{"compound": "4H-SiC", "space_group": "P63mc", "system": "-2.4% biaxial strain in the (0001) plane", "method": "EDIP (force field)", "energy relative to the unstrained cell [meV/atom]": 19.72, "mean in-plane stress, positive in tension [GPa]": -13.07}
{"compound": "ordered BeS0.5Se0.5", "space_group": "P-4m2, tetragonal", "system": "biaxial ε_∥ = -1%, (100) plane", "method": "PET-OMAD-S+D3(BJ) (machine-learned potential)", "energy relative to the unstrained cell [meV/atom]": 1.909, "mean in-plane stress, positive in tension [GPa]": -2.045}
{"compound": "BC2Zr6", "space_group": "P-31m, trigonal", "method": "optB88-vdW", "density of states within about 0.2 eV of the Fermi level [states/eV per atom]": 0.812}
{"compound": "Al2SnTe", "space_group": "I-42d", "method": "PET-OMAD-S (machine-learned potential)", "shear modulus (Hill average) [GPa]": 21.14, "Young's modulus (Hill average) [GPa]": 54.60, "elastic constant C11 [GPa]": 62.57, "elastic constant C12 [GPa]": 35.80, "elastic constant C13 [GPa]": 33.56, "elastic constant C33 [GPa]": 61.82}
{"compound": "C2H6Zn", "space_group": "P21/c", "system": "at 2 GPa", "method": "r²SCAN+D3(BJ)", "volume [Å³/atom]": 8.1}
{"compound": "HfO8Sn3", "space_group": "P-4m2, tetragonal", "system": "-1% [001] uniaxial strain", "method": "optB88-vdW", "computed smallest direct gap [eV]": 2.004}
{"compound": "CaSiZn", "space_group": "P63/mmc, hexagonal", "method": "PBEsol", "density [g/cm³]": 3.627, "mean distance to the nearest neighbour [Å]": 2.658, "lattice constant a [Å]": 4.181, "lattice constant c [Å]": 8.078, "mean distance from the Ca site to its 12 nearest neighbours [Å]": 3.147}
{"compound": "FeRh2In", "space_group": "P4/mmm", "system": "at 6 GPa", "method": "vdW-DF2", "net magnetic moment [μB/atom]": 1.06}
{"compound": "HgI3SbZn2", "space_group": "Pm, monoclinic", "method": "PBEsol", "remark": "without LO-TO splitting", "highest zone-center phonon frequency [cm-1]": 223}
{"compound": "ordered Si0.3Ge0.7", "space_group": "R3m, rhombohedral", "system": "biaxial ε_∥ = +1%, (0001) plane", "method": "Tersoff (force field)", "energy relative to the unstrained cell [meV/atom]": 2.598, "mean in-plane stress, positive in tension [GPa]": 1.881}
{"compound": "Si3Se4", "space_group": "Pbam", "system": "+1.6% uniaxial strain along [010], other dimensions held", "method": "PBEsol", "remark": "doubtful: a control may not isolate what it is meant to, or may not be quite as described", "lowest optical phonon at the zone centre (negative if imaginary) [cm⁻¹]": 43.48}
{"compound": "GaMoW", "space_group": "I4mm, tetragonal", "system": "in the unit cell of TaMoGa", "method": "HSE12s+SOC", "density of states within about 0.2 eV of the Fermi level [states/eV per atom]": 0.657, "mean Fermi velocity [10⁵ m/s]": 4.633}
{"compound": "CO3Zr4", "space_group": "P2/m, monoclinic", "method": "r²SCAN+SOC", "density of states within about 0.2 eV of the Fermi level [states/eV per atom]": 0.325}
{"compound": "GaAl2BSb4", "space_group": "P3m1", "method": "r2SCAN", "remark": "doubtful; metallic, and in good metals electrons carry most of the heat; the lattice part leaves out scattering by electrons, so may be too high", "lattice thermal conductivity along the c axis at 300 K [W/(m K)]": 14.39}
{"compound": "PSeZr", "space_group": "Immm, orthorhombic", "method": "r2SCAN", "lowest optical phonon at the zone centre (negative if imaginary) [cm⁻¹]": 111.8}
{"compound": "MoPtNi2", "space_group": "I-4m2", "method": "HSE12s", "density of states within about 0.2 eV of the Fermi level [states/eV per atom]": 0.584, "mean Fermi velocity [10⁵ m/s]": 4.018}
{"compound": "Sc2SnTe", "space_group": "R3m, rhombohedral", "method": "PBEsol", "phonon-limited resistivity at 300 K [μΩ cm]": 48.0}
{"compound": "Hf2PtSe7TeZr", "space_group": "Pm, monoclinic", "method": "LDA", "computed band gap [eV]": 0.00}
{"compound": "Hf6Mn3Ni2Ir", "space_group": "Immm", "method": "MACE-MPA-0 (machine-learned potential)", "bulk modulus [GPa]": 149}
{"compound": "Cu2C4N2H4IBr", "space_group": "P1, triclinic", "method": "HSE06+D3", "highest zone-centre vibration of the computed cell [cm⁻¹]": 3206, "energy of mixing from CuC2NH2Br and CuC2NH2I in the P-1 structure [meV/atom]": 2.343}
{"compound": "Sn2ZrSe6", "space_group": "R-3", "method": "PBEsol", "density of states within about 0.2 eV of the Fermi level [states/eV per atom]": 0.167}
{"compound": "NbPd5Zn", "space_group": "P4/mmm", "method": "PET-OMat-S (machine-learned potential)", "shear modulus (Hill average) [GPa]": 58.17, "Young's modulus (Hill average) [GPa]": 153.8, "elastic constant C11 [GPa]": 228.7, "elastic constant C12 [GPa]": 109.9, "elastic constant C13 [GPa]": 118.6, "elastic constant C33 [GPa]": 160.9}
{"compound": "ordered InAs0.5Sb0.5", "space_group": "Cm, monoclinic", "method": "BEEF-vdW", "formation energy [eV/atom]": -0.15}
{"compound": "K4O6SSe", "space_group": "P3m1, trigonal", "system": "biaxial ε_∥ = -1%, (0001) plane", "method": "r²SCAN+D3(BJ)", "static dielectric constant": 7.2}
{"compound": "AlAuSSe", "space_group": "P-1, triclinic", "method": "PBEsol", "formation energy [eV/atom]": -0.59}
{"compound": "Br2CdCl2K2", "space_group": "C2/m, monoclinic", "method": "vdW-DF2", "volume [Å³/atom]": 32.3}
{"compound": "Ba6NaCd2In3", "space_group": "Immm", "system": "+2% biaxial strain in the (010) plane", "method": "r2SCAN", "lattice constant a [Å]": 6.163, "lattice constant b [Å]": 8.449, "lattice constant c [Å]": 18.52, "density [g/cm³]": 4.876, "mean distance to the nearest neighbour [Å]": 3.691, "shortest distance from Na to its first shell of neighbours [Å]": 3.806}
{"compound": "AsGa2InSb2", "space_group": "P3m1, trigonal", "method": "HSE06", "remark": "without LO-TO splitting", "highest zone-center phonon frequency [cm-1]": 225}
{"compound": "GeSb2Sc2Te7", "space_group": "P-3m1, trigonal", "method": "rVV10", "volume [Å³/atom]": 32.0}
{"compound": "RaSe3Sr2", "space_group": "P-3m1, trigonal", "method": "PBEsol", "remark": "doubtful: it relaxed to a cell whose proportions differ from the given one's by over 8%", "volume [Å³/atom]": 32.5}
{"compound": "KRb2InCl6", "space_group": "R-3", "system": "on the lattice of Cs2KInCl6", "method": "HSE06", "computed band gap [eV]": 5.10}
{"compound": "NaAlAsH", "space_group": "P63mc", "system": "+2% uniaxial strain along [11-20], other dimensions held", "method": "r2SCAN", "energy relative to the unstrained cell [meV/atom]": 2.393, "uniaxial stress, positive in tension [GPa]": 2.024}